Calculated properties

(211)-oriented Pt₇In surface in Fm3̄m, #225 / DFT (r2SCAN) / γ_surf 1.7 J m⁻²
(011)-oriented YSe₅ surface in Cmcm, #63 / r2SCAN+rVV10 / γ_surf 0.2 J m⁻²
(202̄1)-oriented SrMg₂Bi₂ surface in P3̄m1, #164 / DFT (r2SCAN) / γ_surf 0.5 J m⁻²
(101̄)-oriented Ba₂GeTe₂S₂ surface in P2₁/m, #11 / r2SCAN+rVV10 / γ_surf 0.3 J m⁻²